When S substituting for Co at the coincidence interface of Si-terminated CoSi2(111) with Ta-terminated WC-type TaN(0001) (one solute atom per 0.86 nm², with TaN strained -2.2% and -2.2% to fit a 7:12 surface-cell match at 10.9° rotation) is calculated with PBEsol (remark: not checked against measurements; an idealized interface, with no sites tried inside the TaN), the segregation energy from a substitutional site in bulk CoSi2 (negative if bound) (most stable site) is -0.29 eV.
We ran ωB97M-V//ωB97X-D3(BJ) on the unimolecular decomposition of GeH₃(SiH₃)(g) to GeH₂(SiH₃)(g) and H(g) (remark: not checked against measurements) and found that its bond dissociation energy at 0 K is 3.44 eV.